First-principles data

MgNb₄C₂As in P6̄m2, No. 187 was studied in DFT (PBEsol), where its average volume per atom equals 14.9 Å³ per atom.

Within DFT (PBEsol), Sn₂Pb₃MgSe₆ in P3m1, No. 156 (under uniaxial strain of -1% in the [112̄0] direction) is found to have a strain-induced change in total energy of 0.501 meV/atom and a σ (uniaxial, tension positive) of -0.596 GPa.

Rb3NiH6 in Fm-3m was studied in DFT (r2SCAN), where its bulk modulus B0 equals 21 GPa.

FeCo3 in P-6m2 was studied in DFT (r2SCAN), where its enthalpy of formation equals 0.05 eV per atom.

C₆H₂B₂Cl₂O₄ in P1̄, No. 2 was studied in DFT-LDA (remark: doubtful), where its harmonic mean of the directional hole effective masses equals 1.669 m0.

Within hybrid DFT (HSE06), ordered Cd₀.₅Hg₀.₅Se₀.₅Te₀.₅ in Pmm2, No. 25 (+1% biaxial strain parallel to (010)) is found to have a computed Eg of 0.40 eV.

Al₃Ni₂Ru₄Ti₃ in P3̄m1, No. 164 (P3̄m1 ordered phase, 67% dissimilar pairs) was studied in PBEsol+SOC, where its computed Eg equals 0.00 eV.

Within DFT (r2SCAN), GaAgTi in P6₃/mmc, No. 194 (+1.5% biaxial (0001) strain at constant perpendicular cell length) is found to have an electronic density of states near the Fermi level (within about 0.2 eV) of 0.876 states/eV per atom and a direction-averaged in-plane stress σip (positive for tension) of 4.502 GPa.

Sr₂TeSe₂ in I4/mmm, No. 139 was studied in MACE-MPA-0 (machine-learned potential) (remark: without LO-TO splitting), where its highest Γ-point phonon frequency equals 175 cm^-1.

Pb2Mg2S3Se in R3m was studied in MACE-MPA-0+D3(BJ) (machine-learned potential), where its shear modulus (VRH average) equals 33.22 GPa, its E_Hill equals 84.67 GPa, its elastic constant C11 equals 97.62 GPa, its elastic constant C12 equals 38.22 GPa, its elastic constant C13 equals 45.01 GPa and its elastic constant C33 equals 114.0 GPa.

Within HSE12s, Ti₂WZr₂C₅ in R3̄m, No. 166 is found to have an electronic density of states near the Fermi level (within about 0.4 eV) of 0.169 states/eV per atom.

Within HSE12, SbSe₂ in C2/m, No. 12 is found to have a computed Eg of 1.39 eV.